DFT results

Formula & Symmetry & System & Functional & Remark & Result & experiment \\
\hline
SSe$_{2}$Y$_{2}$ & Immm, No. 71 & - & PET-OMAD-S (machine-learned potential) & - & compression modulus 51 GPa & - \\
ordered TiMoGe$_{0.5}$Si$_{0.5}$ & P4mm, No. 99 & - & HSE06 & - & calculated VBM–CBM gap 0.00 eV & - \\
rock-salt zirconium monocarbide & - & -2% uniaxial strain along [111] & rSCAN & - & average DOS within approximately ±0.2 eV of the Fermi level 0.134 states/eV per atom; E$_{strained}$ − E$_{unstrained}$ 6.645 meV per atom; tension-positive uniaxial stress -8.099 GPa & - \\
LaOI (lanthanum oxyiodide) & P4/nmm, No. 129 & - & rev-vdW-DF2 & doubtful: two programs disagree under rev-vdW-DF2 & phonon thermal conductivity along the c-axis at room temperature 1.044 W/m·K & - \\
GaAs (gallium(III) arsenide) & - & +1.2% uniaxial strain along [111] & N12-SX & - & calculated lowest direct bandgap 1.275 eV; E$_{strained}$ − E$_{unstrained}$ 2.570 meV per atom; tension-positive uniaxial stress 1.695 GPa & unstrained GaAs (zincblende, F-43m): band gap 1.43 eV \\
Ba3CaTe4 & P4/mmm & - & mTASK & - & calculated lowest direct bandgap 3.279 eV & - \\
Ni$_{2}$Si$_{3}$ & P6$_{3}$/mmc, No. 194 & - & PBEsol & without LO-TO splitting & highest phonon wavenumber at q = 0 (without LO–TO splitting) 380 1/cm & - \\
AgSi$_{3}$Sr & I4mm, No. 107 & - & rSCAN & doubtful: it includes the strain energy of another functional's geometry & E$_{f}$ -0.17 eV atom⁻¹ & - \\